[r²SCAN on r²SCAN+rVV10 geometries] fluorinated monoclinic HfO2(-111) surface (18.3 F/nm²), surface Hf atom (bonded to 4 F and 4 O; 2.2 Å below the adsorbate-free surface's top heavy atom) beside intact adsorbed acetic acid, at a coverage of 0.76/nm² (remark: the surface is metastable, as it has a lower form; a bond of the surface opens): Bader charge of Hf (ground state) = 2.73 e, Bader charge of Hf (with the core hole, counting its charge) = 2.92 e